{"compound": "monoclinic Mg₃SeS₂", "space_group": "Pm, monoclinic", "method": "LDA", "remark": "doubtful: it includes the strain energy of another functional's geometry", "mixing energy relative to MgSe and MgS in the R3m structure [meV/atom]": 6.749}